DFT results

Formula  Symmetry  lab value  Method  Result
L12 AuPd3  -  -  r2SCAN  density 13.79 g/cm3; mean nearest-neighbour distance 2.801 Å; cell parameter a 3.961 Å; average Pd-site bond length (12 nearest neighbors) 2.801 Å
CsO2F2  C2/m  -  PBEsol  density 2.624 g/cm3; mean nearest-neighbour distance 1.850 Å; cell parameter a 7.651 Å; b 4.582 Å; lattice constant c 7.504 Å; cell angle beta (conventional cell) 102.5 degrees
Al3As2InPSb  Pm  -  r2SCAN  density 4.120 g/cm3; mean nearest-neighbour distance 2.472 Å; cell parameter a 7.157 Å; b 4.136 Å; lattice constant c 7.197 Å; cell angle beta (conventional cell) 109.5 degrees
As4Hf3  I-43d  -  r2SCAN  density 10.40 g/cm3; mean nearest-neighbour distance 2.751 Å; cell parameter a 8.109 Å; average Hf-site bond length (8 nearest neighbors) 2.808 Å
α-lithium gallium oxide  -  LiGaO2 (orthorhombic, class 2mm, Pna21): density = 4.19 g/cm³  PBEsol  density 5.105 g/cm3; mean nearest-neighbour distance 2.036 Å; average distance between Li and its 2 nearest neighbours 2.138 Å
TaHfW3  I4mm  -  r2SCAN  density 17.61 g/cm3; mean nearest-neighbour distance 2.762 Å; cell parameter a 3.232 Å; lattice constant c 16.45 Å; average Hf-site bond length (8 nearest neighbors) 2.889 Å
SSe2TeZn4  C2/m  -  r2SCAN  density 6.126 g/cm3; mean nearest-neighbour distance 2.563 Å; cell parameter a 12.71 Å; b 3.761 Å; lattice constant c 6.677 Å; cell angle beta (conventional cell) 100.3 degrees
Ge2SSe  I-42d  -  r2SCAN  density 4.161 g/cm3; mean nearest-neighbour distance 2.583 Å; cell parameter a 5.295 Å; lattice constant c 14.59 Å; average Ge-site bond length (4 nearest neighbors) 2.616 Å
SrY2O4  Fd-3m  SrY2O4 (Pnma): density = 5.28 g/cm³ (polycrystal, 298 K, 98.8% dense, geometric measurement)  HSE06  density 4.707 g/cm3; mean nearest-neighbour distance 2.303 Å; cell parameter a 9.760 Å; average distance between Sr and its 4 nearest neighbours 2.399 Å
AsBa4Bi2SbZn2  Cm  -  r2SCAN  density 5.783 g/cm3; mean nearest-neighbour distance 2.932 Å; cell parameter a 19.98 Å; b 4.695 Å; lattice constant c 7.929 Å; cell angle beta (conventional cell) 90.06 degrees
Cd3MgSTe3  P3m1  -  r2SCAN  density 4.992 g/cm3; mean nearest-neighbour distance 2.713 Å; cell parameter a 4.501 Å; lattice constant c 14.72 Å; average Mg-site bond length (4 nearest neighbors) 2.778 Å
Rb2SnF2Cl4  C2/m  -  HSE06  density 3.038 g/cm3; mean nearest-neighbour distance 2.376 Å; cell parameter a 12.30 Å; b 7.227 Å; lattice constant c 7.219 Å; cell angle beta (conventional cell) 126.9 degrees